First-principles data

formula  space group  case  theory  remark  result
hexagonal lanthanum oxide  P-3m1, #164  complex of a Si atom occupying a La lattice site and a Ge atom occupying a La lattice site, charge 0, atom: Si with 4 O at 1.64 to 1.67 Å, part of the defect  r2SCAN meta-GGA  -  Bader charge of Si (ground state) 3.18 e
monoclinic P21/c phase of ZrO2 with 1.56% uncompensated vacancies on the O sublattice  -  clamped to the polar phase's (001) plane at +2% biaxial strain, in its own lowest orientation, Zr32O63 cell  DFT-LDA  not checked against measurements  energy relative to the polar Pca21 film -63.6 meV per formula unit
reaction Si2Cl6* → 2 SiCl3* on Mo/Si-terminated tetragonal MoSi2(110)  -  -  optB88-vdW//rev-vdW-DF2  the same calculation in rev-vdW-DF2 missed its lab check; the barrier may be too low, as DFT didn't follow the whole path; it probably has a faster way to split  activation barrier from the adsorbed reactant 0.25 eV; energy of the transition state relative to the gas-phase reactant -1.86 eV
clean GaAs (110)  -  reaction CCl4(g) → CCl3* + Cl* (dissociative adsorption; CCl3 goes to the As atom and Cl to the Ga atom) at two bonded surface atoms (bare Ga and bare As), 1.35 nm² cell  transition-state theory on r2SCAN+rVV10  this method missed its lab check on barriers  log10 of the rate of crossing the barrier in s⁻¹ (from the gas at 1 Torr, per free site, 400 °C) 2.3; log10 of the rate of crossing the barrier in s⁻¹ (from the gas at 1 Torr, per free site, 550 °C) 2.4; log10 of the rate of crossing the barrier in s⁻¹ (from the gas at 1 Torr, per free site, 700 °C) 2.5; log10 of the rate constant of crossing the barrier in s⁻¹ (from the adsorbed state, 400 °C) 9.8; log10 of the rate constant of crossing the barrier in s⁻¹ (from the adsorbed state, 550 °C) 10.4; log10 of the rate constant of crossing the barrier in s⁻¹ (from the adsorbed state, 700 °C) 10.8
reaction CN* → C* + N* on Sc/Si-terminated ScSi(010) (axes c < a < b)  -  -  optB88-vdW//rev-vdW-DF2  not checked against measurements  reaction energy (each species adsorbed separately) 0.96 eV
amorphous Ga-Zn oxide (Ga:Zn = 5:1)  -  O atom (neighbours Ga at 1.84 Å (which has 4 O), Zn at 2.04 Å (3 O), Zn at 2.06 Å (4 O), Zn at 2.10 Å (5 O); 2.65 Å from the defect) at an O vacancy (charge 0; the missing O was bonded to 1 Ga and 2 Zn; nearest metals Ga at 1.5 Å, Zn at 1.6 Å, Zn at 2.5 Å, Ga at 3.2 Å and Ga at 3.5 Å)  LAK with a full core hole on r2SCAN geometries  such values missed their lab check; a learned potential made the glass  shift of the onset of the O K-edge absorption (relative to the same atom without the defect) 0.08 eV; shift of the centroid of the O K-edge absorption (relative to the same atom without the defect) -0.04 eV
wurtzite AlN  P63mc  B on Al's site next to Sc on Al's site, charge -1, spin 1/2, about C1 symmetry, nucleus: N with 4 Al at 1.89 to 1.94 Å and 1 Sc at 2.86 Å, 2.86 Å from the atom with the most spin  HSE06 hybrid DFT  -  isotropic ¹⁴N hyperfine coupling a 22.9 MHz; axial ¹⁴N hyperfine coupling b (A∥ = a + 2b) 1.07 MHz; quadrupole coupling eQVzz/h of ¹⁴N 0.56 MHz; field-gradient asymmetry η 0.41; net spin on the atom (in its Voronoi cell) 0.042 electrons; net s spin on the atom (in its PAW sphere) 0.007 electrons
the reaction Ni(CH3N(CH3)CH2C(CH3)O)* → Ni* + CH3N(CH3)CH2C(CH3)O* on Ni/Si-terminated NiSi(010) (axes b < a < c)  -  -  r2SCAN+rVV10//rev-vdW-DF2  this method puts whole depositions too far uphill  reaction energy (each species adsorbed separately) -0.26 eV
gallium zinc oxide (amorphous, 1 Ga per 1 Zn)  -  O atom (of a hydroxyl; neighbours Ga at 1.98 Å (which has 5 O), Zn at 2.08 Å (5 O), Zn at 2.25 Å (5 O); H at 0.983 Å; 0.98 Å from the defect) at interstitial H (charge +1; as a hydroxyl; nearest metals Zn at 2.5 Å, Ga at 2.5 Å, Zn at 2.5 Å, Zn at 2.6 Å and Ga at 2.8 Å)  LAK with a full core hole on r2SCAN geometries  such values missed their lab check; a learned potential made the glass; includes a lasting rearrangement of the glass  shift of the onset of the O K-edge absorption (relative to the same atom without the defect) 1.58 eV; shift of the centroid of the O K-edge absorption (relative to the same atom without the defect) 0.75 eV
β-Si3N4(0001) bearing 6.0 NH2 groups and 6.0 NH groups per nm²  -  reaction N-H* + Cu(dmap)2 → N-Cu(dmap)* + Hdmap (first ligand exchange; dmap = 1-dimethylamino-2-propoxo), 1.50 nm² cell  r2SCAN+rVV10  -  H-O distance at the transition state (a bond that the reaction forms) 1.15 Å; Cu-N distance at the transition state (a bond that the reaction forms) 2.01 Å; N-H distance at the transition state (a bond that the reaction breaks) 1.39 Å; Cu-O distance at the transition state (a bond that the reaction breaks) 2.04 Å; Cu-N distance at the transition state (a bond that the reaction breaks) 2.57 Å; lower bound on the transition state's imaginary frequency 735 cm-1
B atom inserted into amorphous Ru80P20  -  relaxed from the largest voids, mean over sites  PBEsol on r2SCAN geometries  the same calculation in r2SCAN missed its lab check; a learned potential made the glass; some hops end in hardly any well; single hops understate the barrier to diffusion  barrier of the easiest single hop 1.04 eV
monoclinic HfO2(001) hydroxylated to 7.6 bridged OH groups/nm²  -  N atom (bonded to 2 C and Hf; one of 2 alike) of intact adsorbed HfCp(NMe2)3, coverage 0.95 per nm²  r2SCAN+rVV10  partly dissociated, with a bond stretched by over 18%; at best metastable, as a reacted form is lower  shortest bond length N-C 1.44 Å; longest bond length N-C 1.46 Å; bond length N-Hf 2.05 Å; height above the adsorbate-free surface's top heavy atom 3.2 Å
Mn-doped zinc-blende ZnO (8.33% of cations replaced)  -  stress-free, one quasi-random Zn44Mn4O48 cell  r2SCAN+rVV10  not checked against measurements  lattice constant a 4.554 Å
amorphous oxide with a metal composition of In:Ga:Zn = 3:2:1  -  Ga atom (with a share of the trapped electrons; neighbours O at 1.83, 1.89 and 1.91 Å; nearest metal Ga at 2.44 Å; 1.66 Å from the defect) at an O vacancy (charge 0; the missing O was bonded to 2 In and 2 Ga; nearest metals Ga at 1.7 Å, Ga at 1.8 Å, In at 2.0 Å, In at 2.4 Å and In at 3.5 Å)  r2SCAN ΔSCF  not checked against measurements; a learned potential made the glass; includes a lasting rearrangement of the glass  core-level Ga 2p binding-energy shift (relative to its element's mean in the defect-free film) -0.32 eV
gas-phase conversion of B(CH3)3 to BBr(CH3)2 via protonolysis by HBr with release of CH4  -  -  transition-state theory with Eckart tunneling on CCSD(T)//ωB97X-D3(BJ)  the same calculation in ωB97M-V missed its lab check on rates; its basis overbinds saddles with such heavy atoms, so the barrier is probably too low  log10 of the rate constant in cm³ molecule⁻¹ s⁻¹ (100 °C, high-pressure limit) -23.8; log10 of the rate constant in cm³ molecule⁻¹ s⁻¹ (200 °C, high-pressure limit) -21.6; log10 of the rate constant in cm³ molecule⁻¹ s⁻¹ (300 °C, high-pressure limit) -20.1; log10 of the rate constant in cm³ molecule⁻¹ s⁻¹ (400 °C, high-pressure limit) -19.0
clean rutile TiO2(110) surface  -  surface Ti atom (bonded to 5 O, and to O of the adsorbate; 1.3 Å below the adsorbate-free surface's top heavy atom; one of 2 alike) beside reacted acetic acid (split into C2H3O2 (on Ti) and H (on O)), coverage 0.87 per nm²  r2SCAN+rVV10  other products may be lower  shortest bond length Ti-O 1.93 Å; longest bond length Ti-O 1.96 Å; bond length Ti-O (to the adsorbate) 2.04 Å
monoclinic zirconia  P21/c, #14  complex of a Si atom occupying a Zr lattice site and a La atom occupying a Zr lattice site, charge 0, spin 1/2, about C1 symmetry, nucleus: Zr with 7 O at 2.08 to 2.27 Å, 2.27 Å from the atom with the most spin  DD-PBE0 on HSE06 geometries  a lower, rearranged state exists  quadrupole coupling eQVzz/h of ⁹¹Zr -35.1 MHz; net spin on the atom (in its Voronoi cell) -0.014 electrons
gaseous MoBr  -  name: molybdenum monobromide  binary-encounter-Bethe (BEB) theory on G0W0 levels//ωB97X-D3(BJ)  not checked against measurements  peak total electron-impact ionization cross section 11.7 Å²; electron energy at the peak of the ionization cross section 58 eV
amorphous Al2O3 on (-201) β-Ga2O3  -  Al atom (bonded to 1 H at 1.69 Å and 3 O at 1.77 to 1.78 Å; bonded to the added H; 0.5 Å into the amorphous Al2O3 from the interface) at an O vacancy with added 2 H (charge +2; 0.6 Å into the amorphous Al2O3 from the interface) in a stack  r2SCAN ΔSCF on HSE06 geometries  atoms' shifts narrowly missed their lab check; one small model of the interface; the glass has partly ordered; atoms move off their sites; the frozen core made Al's shifts 12% off in test molecules  core-level Al 2p binding-energy shift (relative to the mean line inside the amorphous Al2O3 without the defect) 0.70 eV
C diffusion along the Σ9 (221)[1-10] symmetric tilt grain boundary in fcc Cu  -  -  DFT (PBEsol)  the same calculation in r2SCAN missed its lab check  segregation energy from its most stable site in bulk Cu (negative if bound) -0.75 eV
SiO2 on Si(001) (model 3)  -  Si atom (bonded to 3 O at 1.63 to 1.64 Å and 1 Si at 2.32 Å; bonded to the added O; 0.3 Å into the Si from the interface) at a regular Si-Si bond with added O (charge 0; 1.5 Å into the Si from the interface) in a stack  r2SCAN ΔSCF on HSE06 geometries  atoms' shifts narrowly missed their lab check; one small model of the interface; the frozen core made Si's shifts 12% too large in test molecules  core-level Si 2p binding-energy shift (relative to the mean line inside the Si without the defect) 2.72 eV
gallium nitride  -  complex of a Fe atom occupying a Ga lattice site and a Ca atom occupying a Ga lattice site, charge 0, spin 2, about Cs symmetry, nucleus: Ga with 4 N at 1.94 to 1.98 Å, 3.17 Å from the atom with the most spin  DD-PBE0 on HSE06 geometries  the isotropic part lacks core polarization  isotropic ⁶⁹Ga hyperfine coupling a 9.79 MHz; axial ⁶⁹Ga hyperfine coupling b (A∥ = a + 2b) 1.20 MHz
the gas-phase ligand exchange HfH2F2 + BH3 → HfH3F + BH2F  -  -  ωB97M-V//ωB97X-D3(BJ)  not checked against measurements  reaction enthalpy at 298 K 91.9 kJ/mol; Gibbs energy of reaction at 100 °C and 1 bar 88.9 kJ/mol; Gibbs energy of reaction at 200 °C and 1 bar 88.2 kJ/mol; Gibbs energy of reaction at 300 °C and 1 bar 87.6 kJ/mol; Gibbs energy of reaction at 400 °C and 1 bar 87.0 kJ/mol
carbon  Fd-3m, #227  complex of a substitutional N atom and a substitutional As atom, charge +1, spin 1/2, about Cs symmetry, nucleus: C with 4 C at 1.49 to 1.55 Å, 1.49 Å from the atom with the most spin  r2SCAN on HSE06 geometries  in a test radical the isotropic part was over 25% off the all-electron value  isotropic ¹³C hyperfine coupling a -16.9 MHz; axial ¹³C hyperfine coupling b (A∥ = a + 2b) 0.74 MHz